First-principles data

| crystal | space group | functional | remark | polycrystalline transverse sound velocity [km/s] | Debye characteristic temperature from elastic data [K] |
|---|---|---|---|---|---|
| Zr7TiCo2Ag6 | I4mm | MACE-MPA-0 (machine-learned potential) | - | 1.833 | 232.0 |
| In3LaY2Ga3 | Amm2, No. 38 | PET-OMAD-S (machine-learned potential) | - | 2.159 | 251.9 |
| NaAgZnSnS4 | I-4, No. 82 | LDA | - | 1.926 | 228.2 |
| CaCdV2O7 | C2, No. 5 | MACE-MPA-0 (machine-learned potential) | - | 2.795 | 377.1 |
| MgCdZnSe3 | Imm2 | PBEsol | - | 1.953 | 222.2 |
| Co5Ni | P-62m, No. 189 | PBEsol | - | 3.567 | 543.2 |
| IrCo2 | P-6m2, No. 187 | PBEsol | not the ground state | 3.071 | 446.1 |
| Fe2Sb2SeS | P-1 | MACE-MPA-0 (machine-learned potential) | - | 3.222 | 410.1 |
| Sc3HfCu2 | P4mm, No. 99 | r²SCAN | - | 2.597 | 321.2 |
| Nb2MoSiGe | Pmc2_1, No. 26 | PET-OMat-S (machine-learned potential) | - | 3.493 | 459.4 |
| Ba4Pd5Rh3Cd4 | Cm | PET-OMat-S (machine-learned potential) | - | 1.421 | 158.8 |
| GdNi4As2 | P4_2/mnm, No. 136 | PBEsol | - | 2.794 | 388.4 |
| ordered In0.8Al0.2P0.6Sb0.4 | Imm2, No. 44 | MACE-MPA-0 (machine-learned potential) | - | 2.236 | 243.7 |
| Sc4SbP2S | Cmmm, No. 65 | r²SCAN | - | 3.917 | 475.1 |
| FeIrGa | P-62m | r²SCAN | - | 2.361 | 327.3 |
| Cu4MnSe4 | I-42m | PBEsol | - | 2.094 | 264.1 |
| BaRa3Te4 | Pm-3m | r²SCAN | - | 1.684 | 154.4 |
| GaAl3P2Sb2 | Cm | r²SCAN | - | 3.263 | 370.7 |
| ScTa2Ru | Immm, No. 71 | PBEsol | - | 2.591 | 335.2 |
| ordered Mg2Si0.25Ge0.75 | Pm-3m, No. 221 | PBEsol | - | 3.890 | 460.3 |
| BiGaO3 | Pnma, No. 62 | PBEsol | - | 2.818 | 414.2 |
| ordered Al0.25In0.75P0.25As0.25Sb0.5 | Amm2, No. 38 | r²SCAN | - | 2.371 | 254.6 |
| Al5InSb6 | P31m | PBEsol | - | 2.441 | 260.2 |
| ZrNb3Ta2Au4 | Amm2 | PET-MAD-S 1.6 (machine-learned potential) | - | 1.956 | 249.0 |